Computed values

According to optB88-vdW//rev-vdW-DF2, HCOOH* decomposition to CHOH* + O* over Mo(110) in the presence of coadsorbed ethylcyclopentadienyl (EtCp) at 2.3 nm⁻² (supercell area of 1.75 nm²) (remark: the same calculation in rev-vdW-DF2 missed its lab check on clean surfaces' barriers) has an activation barrier from the adsorbed reactant of 0.61 eV and a reverse activation barrier from the separately adsorbed products of 1.66 eV.
At the ωB97M-V/C-PCM//B3LYP-D4 level, the edge-site Si(OH)F-Si bond of a Si10 cluster model of H-terminated Si(100), oxidized in water by a CH3CO3H + HF mixture (+3 explicit H2O, [preassociated etchant] = 1 M, stepwise oxidation) (remark: this method missed its lab check; the change with temperature is unreliable) shows a log10 of the Eyring rate per bond in s⁻¹ (80 °C, 1 mol/L of preassociated etchant) of 1.4.
At the harmonic transition-state theory on optB88-vdW//rev-vdW-DF2 level, the decomposition of SiH2Cl2* to SiH2Cl* + Cl* over silicon-terminated NbSi2(10-12) with preadsorbed fluorine (16.3 atoms/nm²) (supercell area of 1.53 nm²) (remark: the same calculation in rev-vdW-DF2 missed its lab check on clean surfaces' barriers; the layer has a lower arrangement that the search missed; the barrier may be far too high, as the path may not begin at the reactant's lowest pose; the surface itself rearranges; counts from the reactant's rearranged layer; the top may be too high, as its layer is in a higher form than the reactant's; may include a further rebuilding of the surface) shows a log10 of the reaction probability per collision from the gas (300 °C, if the layer doesn't block it) of -47.4.
According to HSE06+D3(BJ)//r²SCAN+rVV10, an adsorbed gold cluster of 4 atoms on single-layer MoTe2 (adsorption only, no surface reaction) (remark: the same calculation in r2SCAN+rVV10 missed its lab check; the flat form isn't level) has an energy of the heaped or upright form less the flat-lying form of -0.11 eV.
At the r2SCAN level, an In atom (bonded to 6 O; 3.09 Å from the defect) at interstitial H (charge +1; as a hydroxyl; nearest metals In at 2.6 Å, In at 2.7 Å, In at 2.7 Å, In at 2.8 Å and In at 2.9 Å) in non-crystalline In-Zn oxide of metal composition In:Zn = 1:1 (remark: not checked against measurements; a learned potential made the glass; without the cell's charged background, about 0.2 eV higher per unit of positive charge; with the core hole its sign may differ) shows an initial-state In 1s binding-energy shift (relative to its element's mean in the defect-free film) of -0.20 eV and an initial-state In 1s binding-energy shift (relative to the same atom without the defect) of 0.03 eV.
According to HSE06, a La dopant on a Zr site complexed with a N dopant on an O site in hafnium zirconium oxide HfZrO4 (Pc, monoclinic) (polar orthorhombic phase, Hf and Zr in alternate (001) planes, charge +1, spin 1/2, on the O site with 2 Hf and 2 Zr at a mean 2.19 Å, about C1 symmetry, nucleus: O with 1 N at 1.35 Å, 1 Zr at 2.25 Å and 2 Hf at 2.33 to 2.45 Å, 1.35 Å from the atom with the most spin) has a principal ¹⁷O hyperfine value (smallest in size) of 12.8 MHz, a principal ¹⁷O hyperfine value (middle in size) of 16.3 MHz, a principal ¹⁷O hyperfine value (largest in size) of -104 MHz and a core-polarization part of the isotropic ¹⁷O hyperfine coupling of 32.4 MHz.
At the r²SCAN+rVV10 level, the reaction O-H* + Si(OMe)4 → O-Si(OMe)3* + MeOH (first ligand exchange) on α-Al2O3(0001) bearing 15.3 bridging OH per nm² (hydroxylated) (cell area 1.37 nm²) shows a highest occupied level of the slab (before the step, relative to vacuum) of -5.57 eV, a lowest unoccupied level of the slab (before the step, relative to vacuum) of -0.60 eV, a highest occupied level of the slab (after the step, with any gaseous product gone, relative to vacuum) of -5.32 eV and a lowest unoccupied level of the slab (after the step, with any gaseous product gone, relative to vacuum) of -0.41 eV.
According to HSE06 on r²SCAN geometries, a Ga atom (with a share of the trapped electrons; neighbours O at 1.91, 1.93 and 1.94 Å; nearest metal Ga at 2.45 Å; 1.86 Å from the defect) at an O vacancy (charge 0; the missing O was bonded to 3 Ga; nearest metals Ga at 1.4 Å, Ga at 1.9 Å, Ga at 2.3 Å, In at 3.4 Å and Ga at 3.7 Å) in amorphous In-Ga oxide (In:Ga = 1:1) (remark: such values missed their lab check; a learned potential made the glass) has a quadrupole coupling C_Q of ⁷¹Ga of -24.3 MHz and a field-gradient asymmetry η of 0.52.